Simulation summary

Q: What does DFT (r2SCAN) give for hcp Ru Σ7 (21-30)[0001] symmetrical tilt grain boundary with Pt impurity (substituting on the most open Ru site, one solute atom per 0.61 nm²) (remark: this method missed its lab check)?
A: The solute segregation energy, referenced to a substitutional site in bulk Ru (negative values favour segregation) is -0.49 eV.

Task: estimate the DFT (PBEsol) result for Ag at the coincidence interface of Ru(0001) with Ti-terminated TiN(111) (one solute atom per 1.01 nm², matched at 16:13 surface cells, rotated by 13.9°, TiN strained by 0.3% and 0.3%) (remark: not checked against measurements; an idealized interface, with no sites tried inside the TiN).
Answer: ΔE_seg for the most stable segregation site, bulk Ru substitutional reference (negative = attractive) -0.79 eV

Q: What does RPBE+D4 give for S at the CSL interface of Ru(0001) with two graphene layers (one solute atom per 0.82 nm², matched at 13:16 surface cells, rotated by 13.9°, graphene strained by -1% and -1%) (remark: not checked against measurements; an idealized interface, with no sites tried inside the graphene; its dispersion energy is unsure; its electronic state is unsure)?
A: The ΔE_seg for the most stable segregation site, bulk Ru substitutional reference (negative = attractive) is -2.35 eV.

Task: estimate the RPBE result for aluminum segregated at the Ru(0001)∥N-terminated wz-AlN(000-1) coincidence interface (one solute atom per 0.76 nm², matched at 4:3 surface cells, rotated by 30°, AlN strained by 0.5% and 0.5%) (remark: not checked against measurements; an idealized interface, with no sites tried inside the AlN).
Answer: ΔE_seg for the most stable segregation site, bulk Ru substitutional reference (negative = attractive) -0.62 eV

Q: What does RPBE give for F at the coincidence interface of Ru(0001) with bcc Ta(110) (one solute atom per 0.76 nm², matched at 6:5 surface cells, rotated by 19.5°, Ta strained by 0.2% and -1.8%) (remark: not checked against measurements; an idealized interface, with no sites tried inside the Ta)?
A: The ΔE_seg for the most stable segregation site, bulk Ru substitutional reference (negative = attractive) is -3.03 eV.

Q: What does RPBE give for interfacial Ag in the Ru(0001)/Ti(0001) coincidence cell (one solute atom per 1.01 nm², matched at 16:13 surface cells, rotated by 13.9°, Ti strained by 2.2% and 2.2%) (remark: not checked against measurements; an idealized interface, with no sites tried inside the Ti; a lower structure may exist)?
A: The ΔE_seg for the most stable segregation site, bulk Ru substitutional reference (negative = attractive) is -0.75 eV.